monoclinic Sc₈Ti₁₀N₂₁ (C2/m)
functional: r2SCAN meta-GGA
computed VBM–CBM gap: 0.0 eV

BaMgTaN3 (P21/c), no spin
functional: r2SCAN meta-GGA
computed VBM–CBM gap: 2.9 eV

monoclinic ZnGa₂HfS₆ (C2/m)
functional: r2SCAN+rVV10
computed VBM–CBM gap: 1.9 eV

Sr21Bi8Br18 (Fm-3m)
functional: HSEsol
computed VBM–CBM gap: 1.8 eV

orthorhombic germanium dioxide (Pnma)
functional: r2SCAN meta-GGA
computed VBM–CBM gap: 3.7 eV
experimental value: GeO2 (rutile, P42/mnm): band gap = 4.68 eV

tetragonal SrBiMn₂ScO₃ (I4mm)
functional: HSE06 hybrid DFT
computed VBM–CBM gap: 1.9 eV

YSc2O4 (Pm)
functional: r2SCAN meta-GGA
computed VBM–CBM gap: 0.0 eV

monoclinic YSc₅N₆ (C2/m)
functional: HSE06 hybrid DFT
computed VBM–CBM gap: 0.9 eV

NiFe5In6O18 (P-62m)
functional: r2SCAN+U+rVV10
computed VBM–CBM gap: 0.5 eV

monoclinic FeCN₃H₆S₂ (C2/c)
functional: HSE06 hybrid DFT
computed VBM–CBM gap: 2.8 eV

Bi2O3 (Cm)
functional: HSE06 hybrid DFT
computed VBM–CBM gap: 2.5 eV
experimental value: Bi2O3 (tetragonal): band gap = 2.78 eV

RbAu (Pm-3m)
functional: HSE06 hybrid DFT
computed VBM–CBM gap: 0.3 eV